Simulation summary

monoclinic hafnia, (S_{O} + Zr_{Hf}) complex | r2SCAN | complex binding energy (S_{O}⁺⁴ + Zr_{Hf}⁰ → (S_{O}-Zr_{Hf})⁺⁴, energy cost of separating the pair) -0.02 eV | complex binding energy (S_{O}⁺² + Zr_{Hf}⁰ → (S_{O}-Zr_{Hf})⁺², energy cost of separating the pair) 0.03 eV | complex binding energy (S_{O}⁰ + Zr_{Hf}⁰ → (S_{O}-Zr_{Hf})⁰, energy cost of separating the pair) 0.04 eV | complex binding energy (S_{O}⁻¹ + Zr_{Hf}⁰ → (S_{O}-Zr_{Hf})⁻¹, energy cost of separating the pair) 0.25 eV